Simulation summary

crystal, space group, system, method, compression modulus [GPa]
WTeO6, R32, 2 + 2 superlattice, GGA-PBEsol, 76
ordered HfMo0.5W0.5N2, P-6m2, 1:1 superlattice, PET-MAD-S 1.6 (machine-learned potential), 259